DFT results

* oxygen interstitial near the heterointerface of an amorphous Al2O3 film on amorphous SiO2, z = 0.1 Å into a-SiO2 (z = 0 at interface 2), bonding neighbors: q = +1, 1 Al + 1 O, and q = -2, 3 Al: hybrid DFT (HSE06) (remark: one site in one model; not converged with the cell's size; this method missed its lab check; includes rebonding) vertical level above valence band of amorphous Al2O3 (charge +1 to 0) 3.92 eV, relaxation energy after the vertical transition (charge +1 to 0) 2.44 eV, mass-weighted displacement ΔQ between the charge states (+1/0) 7.7 amu^½ Å